Compound; Symmetry; Method; Result
CoPt₅Cu₆; #189; EAM (force field); "Hill-averaged shear modulus GH 51.15 GPa; Young's modulus (Voigt–Reuss–Hill average) 140.5 GPa; highest Γ-point phonon frequency of the simulation cell 252.7 1/cm; excess enthalpy over a mechanical mixture of P63/mmc CoCu and P63/mmc PtCu -21.06 meV per atom; polycrystalline Poisson's ratio ν (Hill average) 0.373; polycrystalline longitudinal elastic wave velocity vl 4.025 km s⁻¹"
BiAlO₃; #148; PBEsol; "Hill-averaged shear modulus GH 30.80 GPa; Young's modulus (Voigt–Reuss–Hill average) 74.66 GPa; C11 203.5 GPa; C12 63.32 GPa; C13 18.93 GPa"
Au₄SrAs₂; #166; MACE-MPA-0 (machine-learned potential); "Hill-averaged shear modulus GH 9.83 GPa; Young's modulus (Voigt–Reuss–Hill average) 27.77 GPa; C11 80.70 GPa; C12 60.50 GPa; C13 31.56 GPa; C33 75.92 GPa"
BaSrPCl; #160; PET-MAD-S 1.6 (machine-learned potential); "Hill-averaged shear modulus GH 18.11 GPa; Young's modulus (Voigt–Reuss–Hill average) 44.67 GPa; C11 58.11 GPa; C12 16.60 GPa; C13 16.13 GPa; C33 40.64 GPa"
Mg2Zn5S7; R3m; MACE-MPA-0 (machine-learned potential); "Hill-averaged shear modulus GH 26.12 GPa; Young's modulus (Voigt–Reuss–Hill average) 69.19 GPa; C11 109.5 GPa; C12 47.40 GPa; C13 39.04 GPa; C33 120.9 GPa"
K4InBr5; I4/m; PET-MAD-S 1.6+D3(BJ) (machine-learned potential); "Hill-averaged shear modulus GH 8.34 GPa; Young's modulus (Voigt–Reuss–Hill average) 21.57 GPa; C11 37.12 GPa; C12 9.92 GPa; C13 5.06 GPa; C33 42.38 GPa"
CaAl₂La; #225; PET-OMAD-S (machine-learned potential); "Hill-averaged shear modulus GH 26.19 GPa; Young's modulus (Voigt–Reuss–Hill average) 66.36 GPa; C11 62.24 GPa; C12 40.09 GPa; C44 46.00 GPa; polycrystalline Poisson's ratio ν (Hill average) 0.267"
MgNbPt₂; #123; PET-OMAD-S (machine-learned potential); "Hill-averaged shear modulus GH 81.23 GPa; Young's modulus (Voigt–Reuss–Hill average) 208.9 GPa; C11 262.8 GPa; C12 93.79 GPa; C13 128.3 GPa; C33 235.3 GPa"